First-principles data

HSE predicts that Na2PdBr4 (P21/c) has a calculated E_g of 2.31 eV.
r²SCAN gives GdCo2Si2 (I4/mmm) a bulk modulus B_0 of 150 GPa.